First-principles data

Si(100)-(2×1), with one H on each dimer atom, band of the bend of SiH bonded to three Si (2 modes per cell) at the reacting site before the step Si-H* + HfCl4 → Si-HfCl3* + HCl, 1.2 nm² cell
functional: DFT (PBEsol)
intensity-weighted ⟨ν̃_harm⟩: 582 cm⁻¹

alpha-quartz SiO2 [P3221], Hf on Si's site next to N on O's site, charge +2, C1 symmetry, local vibrational mode: the only one, mainly a stretch of O-N
functional: RPBE at r2SCAN's lattice
remark: its lab check passed, but had no case like this; may lie within the host's longitudinal optical band
ν_harm: 1234 cm⁻¹